Within HSE06 hybrid DFT, Pd$_\text{Co}$ (11-fold site) in Co$_{3}$Ge$_{2}$Zn$_{2}$ in No. 166 (1 of 12 replaced) is found to have a substitution energy of -1.3 eV.